[HSE06] CrOF3 (P41), neutral F vacancy (site 2 of 3), 40-atom cell: theoretical widest gap in the density of states around EF = 2.606 eV, theoretical gap between the highest occupied and lowest unoccupied levels = 2.606 eV, total magnetic moment per cell = 9 Bohr magnetons
[HSE06] Zn2SnGeN4 (Pmn21): theoretical widest gap in the density of states around EF = 1.985 eV, theoretical gap between the highest occupied and lowest unoccupied levels = 1.985 eV
[LDA] Mg2GaSbN4 (Pmn21), Na substituting for Mg, 1 in 8: theoretical widest gap in the density of states around EF = 1.220 eV, theoretical gap between the highest occupied and lowest unoccupied levels = 0.021 eV
[HSE06] In2Al6As3Sb5 (R3m): theoretical widest gap in the density of states around EF = 0.462 eV, theoretical gap between the highest occupied and lowest unoccupied levels = 0.462 eV